HSE06 on r²SCAN geometries gives an O atom (bonded to 3 Ga; 3.11 Å from the defect) at an O vacancy (charge +2; the missing O was bonded to 4 Ga; nearest metals Ga at 2.0 Å, Ga at 2.1 Å, Ga at 2.5 Å, Ga at 2.7 Å and Ga at 3.1 Å) in a-Ga₂O₃ (remark: such values missed their lab check; a learned potential made the glass) a ¹⁷O quadrupolar coupling constant C_Q of 5.24 MHz.
spin-polarized r²SCAN+rVV10 on geometries relaxed without spin gives an MFM capacitor at V = 0 (film: Pca21 ZrO₂ (001), both electrodes: TaC (111) with Ta termination) (8 cation planes thick, rock-salt TaC strained to fit the film, abrupt single-domain model, polarization counted from cubic fluorite) (remark: the same calculation in r2SCAN+rVV10 missed its lab check; includes any change in the interface's bonding) an n-type SBH difference between polarization states (away from minus toward the electrode) of -0.80 eV.
RPBE on rescaled PBEsol geometries gives the (223) facet of cobalt (Co) (Fm3̄m) (unreconstructed, vicinal to (111)) (remark: not checked against measurements) a surface energy of 2.06 J m-2. In the lab, Co (Fm-3m) shows a mean surface energy of 2.282 J/m² (high temperature, near melting point).
DD-r²SCAN predicts that As_O in monoclinic zirconia (P2₁/c) (on the O site with 4 Zr neighbours at a mean 2.21 Å, net spin 0 μB at charge +5 and 1 μB at charge +4, in a metastable form at charge +5) (remark: it has rearranged away from the named sites; one charge is never the lowest (negative U); an unsure charge correction) has a (4+/5+) CTL above the VBM of 2.09 eV and a (4+/5+) CTL below the CBM of 3.92 eV.